Gd5ScTeO12 [P1] by GGA-PBEsol -> isotropic aggregate V_P 5.587 km s⁻¹, polycrystalline transverse sound velocity 2.967 km s⁻¹, Θ_D (elastic) 414.1 K
MgGe2I6 [C2/m] by rVV10 -> arithmetic mean of the Voigt and Reuss shear moduli 9.57 GPa, Young's modulus E in the Hill approximation 24.63 GPa, ν_H 0.288
C11b Cr2Al [I4/mmm] by HISS (remark: without LO-TO splitting) -> ω_max(Γ) 460 1/cm
LiIrS2 [P-3m1] by TPSSh -> computed lowest direct band-gap energy E_dir 2.061 eV
PdNiSi4 [R-3m] by r2SCAN meta-GGA -> ρ_0 × λ (∥ c) 13.51 10⁻¹⁶ Ω m²
HfNb2Te6 [P-31m] by r2SCAN meta-GGA (remark: doubtful: it includes the strain energy of another functional's geometry) -> heat of formation -0.63 eV atom⁻¹
ZrAuIn [P63mc] by DFT-LDA -> V/N 20.0 Å^3/atom
LaGeAl3 [I4mm] by r2SCAN meta-GGA -> volumetric mass density 4.691 g/cc, mean nearest-neighbour (NN) spacing 2.727 Å, lattice constant a 4.280 Å, lattice parameter c 11.30 Å, mean Ge-site bond distance (CN = 5) 2.648 Å
VSeBr [P21/m], 6 GPa by r²SCAN+D3(BJ)+SOC -> highest spin moment of any atom 1.992 Bohr magnetons, largest magnitude of the atomic orbital moment μ_L 0.015 Bohr magnetons
CuAgHgGeSe3Te [P1] by optPBE-vdW -> heat of formation -0.16 eV atom⁻¹
As2S2Te [R3m] by r²SCAN+rVV10 -> lowest optical-branch frequency at the BZ center (negative for an imaginary mode) -59.53 1/cm
PdAuO2 [R-3m] by HSE06 hybrid DFT -> V/N 14.3 Å^3/atom